Calculated properties

[r2SCAN molecular dynamics] monoclinic HfO2(-111), bare before 0.8 nm⁻² of HF was added, recoil ejection of F from the surface, momentum imparted along the outward normal to F lying 0.81 Å below the uppermost atom and held to the surface by 2 F-Hf bonds, 1.31 nm² surface cell at 0 K (remark: not checked against measurements; the fragment may still share charge with the slab where its flight was stopped; from the kinematics of one elastic head-on hit from behind, so not a sputtering threshold): incident He ion energy Ei at which T_max reaches the recoil threshold = 14.6 eV, incident Ne ion energy Ei at which T_max reaches the recoil threshold = 8.40 eV, incident Ar ion energy Ei at which T_max reaches the recoil threshold = 9.61 eV, incident Kr ion energy Ei at which T_max reaches the recoil threshold = 13.9 eV, incident Xe ion energy Ei at which T_max reaches the recoil threshold = 19.0 eV, threshold electron energy for knock-on ejection = 68.1 keV
[LAK on r2SCAN geometries] a-In–Ga–Zn–O with cation ratio In:Ga:Zn = 1:4:1, O atom (neighbours Ga at 1.87 Å (which has 4 O), Ga at 1.87 Å (4 O), Ga at 1.88 Å (5 O); 3.82 Å from the defect) at an O vacancy holding one H (charge +1; as H on metal; the missing O was bonded to 1 In and 2 Ga; nearest metals Ga at 2.0 Å, In at 2.1 Å, Ga at 2.2 Å, Ga at 3.1 Å and In at 3.6 Å) (remark: such values missed their lab check; a learned potential made the glass): ¹⁷O quadrupolar coupling constant C_Q = 5.80 MHz, asymmetry parameter η of the electric field gradient tensor = 0.25
[binary-encounter-Bethe (BEB) theory on G0W0 levels//ωB97X-D3(BJ)] gaseous AgCl(PH3), name: chloro(phosphine)silver (remark: not checked against measurements): electron-impact TICS at 10 eV = 0.175 Å², electron-impact TICS at 12 eV = 1.14 Å², electron-impact TICS at 15 eV = 3.03 Å², electron-impact TICS at 20 eV = 6.28 Å², electron-impact TICS at 30 eV = 10.6 Å², electron-impact TICS at 50 eV = 13.8 Å²
[HSE06 on r2SCAN geometries] amorphous ternary oxide containing indium and gallium in a mole ratio of 1 to 1, O atom (bonded to 2 In and 1 Ga at 1.83 to 2.21 Å), no defects, quench #8 (remark: such values missed their lab check; a learned potential made the glass): ¹⁷O quadrupolar coupling constant C_Q = 4.70 MHz
[DFT-r2SCAN] Sc at the Σ11(332)[1-10] STGB in bcc Mo, substitutional at Mo site, 1.07 solute atoms/nm²: minimum Sc–Mo separation = 2.80 Å, scandium solute charge by Bader partitioning = 1.44 e, increase in normal expansion over the pure, solute-free grain boundary = 0.02 Å
[one-shot HSE06 on r2SCAN+rVV10 orbitals and geometries] freestanding Hf0.5Zr0.5O2 membrane with (101) faces and 8 cation layers, derived from the polar oIII polymorph (Pca2_1), c as the polar axis, Hf layers alternating with Zr layers, each surface carrying 3 adsorbed HF per 37 Å² (remark: not checked against measurements; it may have no barrier to the lower form; sensitive to the arrangement of H; only metastable; the k-mesh can miss a band edge): ionization energy at the positive polar face = 6.18 eV, IP (P⁻ surface) = 8.67 eV, Eea (positively polarised face) = 1.56 eV, depth of the conduction band minimum below the vacuum level of the negative polar face = 4.04 eV, calculated energy gap (counting any surface states) = 4.62 eV
[ωB97M-V//ωB97X-D3(BJ)] gas-phase dissociation Sc(NH2)(NEtMe)2⁺ (rearranged) → Sc(NH2)(NEtMe)⁺ (rearranged) + NEtMe (remark: not checked against measurements): D(0 K) = 2.09 eV
[rev-vdW-DF2//r2SCAN+rVV10] slab of Si(111) whose top-layer atoms are each capped with one H, etch step (*Si)GeHCl2 + H(g) → *Si• + GeH2Cl2(g) (H• breaking the last Ge-Si back bond, from the Ge side), simulation cell of 1.15 nm² (remark: not checked against measurements): pre-reaction adsorption energy (negative = favorable) = -0.05 eV, ΔE (separated reactants → separated products) = -0.69 eV
[DFT-r2SCAN] NiSi2 [Fm-3m], CaF2-type, under uniaxial tensile stress along [111]: tensile stress (true) at 15% extension = 19.8 GPa, tensile stress (true) at 17.5% extension = 20.8 GPa, tensile stress (true) at 20% extension = 22.4 GPa, tensile stress (true) at 22.5% extension = 23.8 GPa, tensile stress (true) at 25% extension = 25.4 GPa
[DD-PBE0 on HSE06 geometries] cassiterite (SnO2), Os substituting for Sn (Os_Sn), charge +1, spin 3/2, about D2h symmetry, nucleus: Sn with 6 O at 2.05 to 2.13 Å, 3.74 Å from the atom with the most spin, mean of 4 alike (remark: the isotropic part lacks core polarization): isotropic ¹¹⁹Sn hyperfine coupling constant A_iso = -21.0 MHz, ¹¹⁹Sn dipolar hyperfine coupling T (A∥ = a_iso + 2T) = -1.55 MHz
[PBE0-D3(BJ)//ωB97X-D3(BJ)] gas-phase ion-pair formation e⁻ + Pt(CO)3(py) → Pt(CO)2(py)⁻ (as loosely held pieces) + CO⁺ + e⁻, py: pyridine (remark: not checked against measurements): thermochemical reaction threshold ΔE(0 K) = 13.97 eV
[B3LYP-D4/C-PCM] third activated complex formed as HF breaks the Si–N bond of Si(NH2)2(OH)-NHSiH3 (a cluster mimicking silicon nitride) in aqueous solution, 1 further explicit water, etchant at 1 mol/L, associative path; at this point: Si-N breaks: d(Si–N) for the bond to the leaving group = 2.628 Å, magnitude of the imaginary vibrational frequency = 118 cm⁻¹
[HSE06 on r2SCAN geometries] amorphous ternary oxide containing indium and zinc in a mole ratio of 2 to 1, O atom (bonded to 3 In and 1 Zn; 1.65 Å from the defect) at interstitial H (charge -1; as a hydroxyl; nearest metals In at 2.4 Å, In at 2.5 Å, Zn at 2.6 Å, In at 2.7 Å and In at 2.8 Å) (remark: such values missed their lab check; a learned potential made the glass; it may ionize in a larger cell; metals trap two of the electrons, and in HSE06 such forms are almost never as stable as charge +1; includes a lasting rearrangement of the glass): ¹⁷O quadrupolar coupling constant C_Q = -2.87 MHz
[PBEsol ΔSCF on r2SCAN+rVV10 geometries] a-Al2O3 with OH coverage of 7.2 nm⁻², surface Al atom (bonded to 4 O; 3.0 Å below the adsorbate-free surface's top heavy atom) beside reacted Zr(NEtMe)4 (turned into C12H33N4Zr (with H from the slab, on O)), adsorbate coverage of 0.45 per nm² (remark: its lab check passed, but had no case like this; one small patch, and a learned potential made the glass; the surface is metastable, as it has a lower form; other products may be lower): EB(Al 2p3/2) − EB(substrate Al 2p3/2) = 0.13 eV
[DFT-HSE06] V_As+2F defect near the interface of Al2O3 on GaAs(001) with an Ga-terminated surface, distance into GaAs from interface 1: 1.7 Å (upper cation-terminated (001) face of GaAs, Al2O3 overlayer) (remark: one site in one model): M_tot (spin) for charge state +1 = 0.00 μB
[DFT-r2SCAN] a-In–Ga–Zn–O with cation ratio In:Ga:Zn = 10:1:1, 16 non-hydroxyl O atoms (those within 4 Å of the defect) at an O vacancy holding two H (charge +2; as one H on metal and a hydroxyl; the missing O was bonded to 2 Ga and 1 Zn; nearest metals Ga at 1.8 Å, Zn at 1.9 Å, Ga at 2.8 Å, Ga at 3.2 Å and In at 3.5 Å) (remark: not checked against measurements; a learned potential made the glass; without the cell's charged background, about 0.2 eV higher per unit of positive charge): average initial-state O 1s BE shift vs. the same atoms in the defect-free cell = 0.04 eV
[HSE06+D3(BJ)//r2SCAN+rVV10] Bi_6 adsorbed on pristine rutile TiO2(110), lowest-energy structure found, unreacted with the surface (remark: the same calculation in r2SCAN+rVV10 missed its lab check; the program warned about an electronic state; depends on the slab's thickness): Eb/n relative to isolated adatoms (positive = attractive) = 1.21 eV, cluster binding energy per atom with respect to atoms in vacuum (> 0 if bound) = 2.38 eV, energy cost of dividing into two surface-bound clusters with 4 and 2 atoms = 0.63 eV
[DFT-r2SCAN] Zr [P63/mmc], Fe at a substitutional site (Fe_Zr): magnetic moment on the Fe atom = 3.19 μB, defect relaxation volume = -11.1 Å^3, d_min(Fe-Zr) = 3.11 Å
[r2SCAN-D4/SMD//B3LYP-D4 with 12 explicit outer waters] reaction of [TiO(H2O)5]²⁺ with C4H6O5 in water to give [TiO(C4H6O5)(H2O)4]²⁺ and H2O, ligand, in any protonation state: L-malate (remark: not checked against measurements, and ωB97M-V/SMD's mean absolute error on binding constants is 2.5 log units): log_10 K (25 °C) = -0.6
[ωB97X-D3(BJ)] initial complex formed between Ti(NH2)3F and NH3 in the gas phase before protolytic cleavage to Ti(NH2)4 and HF, spin multiplicity 1: entropy change from the isolated reactants at 298 K and 1 bar = -137.1 J/(mol K), Hirshfeld partial charge summed over the first reactant's atoms = -0.24 e
[ωB97M-V/C-PCM//B3LYP-D4] aqueous-phase scission of the silicon–germanium bond in SiH2(GeH3)-GeH3 (a molecular model for SiGe) by the HF2⁻ ion, explicit solvation by 2 further H2O, 1 mol dm⁻³ etchant, associative mechanism as an alternative to the lowest route found (remark: this method missed its lab check; ωB97M-V's barriers for Ge and SiGe are far above those from measured etch rates): activation free energy at 25 °C (largest rise from the reactants or any earlier minimum) = 95.4 kJ mol⁻¹
[DFT-r2SCAN] amorphous In2O3, In atom (bonded to 6 O; 2.78 Å from the defect) at interstitial H (charge +1; as a hydroxyl; nearest metals In at 2.6 Å, In at 2.6 Å, In at 2.6 Å, In at 2.7 Å and In at 2.8 Å) (remark: such values missed their lab check, which had only other elements; a learned potential made the glass): ¹¹⁵In NQCC (C_Q) = -242 MHz, asymmetry parameter η of the electric field gradient tensor = 0.55
[ωB97M-V/SMD//B3LYP-D4] aqueous cleavage of the Si-C bond of SiF3-CH=CH2 (a cluster model of a low-k film, as made or after a plasma) by acid hydrolysis with H3O⁺, 3 additional explicit H₂O, etchant at 1 mol L⁻¹, associative reaction path (remark: this method missed its lab check; probably too high, as the hydronium must stay beside the bond): electronic energy of the pre-reaction complex with respect to the separated reactants = -20.4 kJ mol⁻¹, E_elec rel. to isolated reactants (INT, adduct) = -14.8 kJ mol⁻¹, electronic energy of the second transition state relative to the separated reactants (Si-O forms, Si-C breaks and 2 H transfers) = 85.0 kJ/mol, electronic energy change from the isolated reactants to the product complex = -93.3 kJ mol⁻¹
[RPBE on rescaled r2SCAN geometries] NiSi [Pnma], free-standing 1.11 nm thick (001) film, 16 atomic layers, both faces Si-terminated and cut 0.59 Å above the next Ni layer, with 5.9 O atoms/nm² adsorbed in an ordered layer on the top face, 300 K, current along [100] (remark: not checked against measurements): width-normalised ballistic conductance for a chemical potential shift of -0.2 eV = 6.17 G₀/nm, width-normalised ballistic conductance for a chemical potential shift of -0.1 eV = 6.90 G₀/nm, width-normalised ballistic conductance for a chemical potential shift of +0.1 eV = 6.54 G₀/nm, width-normalised ballistic conductance for a chemical potential shift of +0.2 eV = 7.01 G₀/nm
[r2SCAN+rVV10] clean β-Ga2O3(010) surface, F atom (bonded to Ga of the surface) of reacted MoF6 (split into F4Mo (on Ga and O) and 2 × F (on Ga)), adsorbate coverage of 0.73 per nm² (remark: the surface is metastable, as it has a lower form; other products may be lower): r(F_ads–Ga_surf) = 1.76 Å, height h above the top non-H atom of the adsorbate-free slab = 1.5 Å
[DFT-PBEsol] bare Ag(111) surface, band of the symmetric C-H stretch of CH3 bonded to Si (3 modes per cell) at the reacting site after the step SiMe3(NMe2) → SiMe3* + NMe2*, in-plane cell area of 1.2 nm² (remark: such values missed their lab check in r2SCAN+rVV10; the product may have lower forms): intensity-weighted average harmonic wavenumber = 2915 cm⁻¹
[r2SCAN+rVV10] ZrO2 in the antipolar Pbca structure with a cation-site Ce doping level of 12.5%, epitaxially strained to the (111) plane of the polar phase at +2% biaxial strain, in its own lowest-energy orientation, single Zr28Ce4O64 SQS (remark: not checked against measurements): shortest axis of the pseudocubic unit cell = 5.145 Å, intermediate pseudocubic lattice parameter = 5.176 Å, longest pseudocubic lattice parameter = 5.339 Å
[PBE0-D3(BJ)/SMD//B3LYP-D4] wet-etch step in which HF in water breaks the Si-Ge bond of the SiGe cluster model Si(GeH3)(OH)F-GeH3, 3 additional explicit H₂O, etchant at 1 mol L⁻¹, associative reaction path (remark: this method missed its lab check; ωB97M-V's barriers for Ge and SiGe are far above those from measured etch rates): activation free energy at 25 °C (largest rise from the reactants or any earlier minimum) = 64.3 kJ mol⁻¹, per-bond log10 TST rate (rate in s⁻¹) for 1 M etchant at T = 25 °C = 1.5
[DFT-PBEsol] clean GaAs(110), band of the rock of CH3 bonded to Si (mixed with the antisymmetric Si-C stretch of CH3 bonded to Si; the 2nd highest in wavenumber of 3 such; 2 modes per cell) at the reacting site after the step SiMe3(NMe2) → SiMe3* + NMe2*, in-plane cell area of 1.4 nm² (remark: not checked against measurements; the product may have lower forms; rough, from few k-points): in-plane infrared intensity Ix + Iy per cell = 24 km/mol
[LC-ωPBE-D3(BJ)/SMD//B3LYP-D4] B–N bond rupture of B(NH2)2–NHB(NH2)2, a boron nitride cluster model, by water-solvated HF, 3 additional explicit H₂O, etchant at 1 mol L⁻¹, associative reaction path (remark: this method missed its lab check): reactant-complex free energy at 25 °C, referenced to the free reactants = 5.8 kJ mol⁻¹, free energy of the B–F bond-forming transition state TS1 relative to the isolated reactants at 25 °C = 37.0 kJ mol⁻¹, ΔG for forming the first intermediate, an adduct, from the separate reactants at 25 °C = -14.1 kJ mol⁻¹, ΔG of the second intermediate vs. separated reactants (adduct, 25 °C) = 23.2 kJ mol⁻¹, Gibbs energy ΔG at 25 °C of the third intermediate (an adduct) referenced to infinitely separated reactants = 7.0 kJ mol⁻¹, ΔG(isolated reactants → B–N cleavage TS4) at 25 °C = 30.6 kJ mol⁻¹
[HSE06 on r2SCAN geometries] a-In–Ga–Zn–O with cation ratio In:Ga:Zn = 3:2:1, O atom (bonded to 3 In and 1 Ga; 2.46 Å from the defect) at an O vacancy (charge +2; the missing O was bonded to 1 In, 1 Ga and 2 Zn; nearest metals Ga at 2.3 Å, Zn at 2.3 Å, Zn at 2.5 Å, In at 2.6 Å and Zn at 3.1 Å) (remark: such values missed their lab check; a learned potential made the glass; the sign means little, as η is near 1): ¹⁷O quadrupolar coupling constant C_Q = 3.51 MHz
[r2SCAN on r2SCAN+rVV10 geometries] clean β-Si3N4(0001) surface, C atom (in C8H12Pt; bonded to H, 2 C and Pt) of reacted Pt(MeCp)Me3 (split into C9H15Pt (on N and Si) and H (on N)), adsorbate coverage of 0.67 per nm² (remark: the surface is metastable, as it has a lower form; other products may be lower; less sure, as electrons probably drifted into a level that the hole pulls down): final-state Bader charge of C, including the core-hole charge = -1.01 e, Bader electrons gained by the adsorbate upon core-hole creation (overestimates the charge transfer) = 0.36